Computed values

Within LDA, TaIr3Si2 (space group P4/mmm) is found to have a density of states N(E) averaged over approximately E_F ± 0.4 eV of 0.488 states/eV per atom.
Within r²SCAN, Si6CGe5 (space group C222) is found to have a unit-cell parameter a of 5.349 angstrom, a length of lattice vector b of 15.94 angstrom and a unit-cell parameter c of 5.350 angstrom.
S substituting for Te in PtTe (space group R-3m) (1 in 14) was studied in r2SCAN+D3(BJ), where its substitution energy E_sub equals 0.15 eV.
Within r²SCAN, the neutral Va_Sc defect (site 2 of 2) in Sc6ZnSe5 (space group C2/m) (36 atoms per supercell) is found to have a mean outward displacement of first-shell atoms from the defect site of -0.013 angstrom and a max. displacement of host atoms of 0.095 angstrom.